Sc at a substitutional site in silicon (Si) (charge 0, spin 1/2, about Cs symmetry, nucleus: Si with 4 Si at 2.32 to 2.36 Å, 2.32 Å from the atom with the most spin, mean of 2 alike) was studied in HSE06 hybrid DFT (remark: sensitive to the k-mesh; rough, as it's sensitive to the k-mesh; the isotropic part lacks core polarization), where its ²⁹Si principal hyperfine coupling constant (smallest in magnitude) equals 1.59 MHz, its intermediate-magnitude principal value of the ²⁹Si hyperfine tensor equals 8.25 MHz and its ²⁹Si HF tensor principal value A_ii (largest in magnitude) equals 11.2 MHz.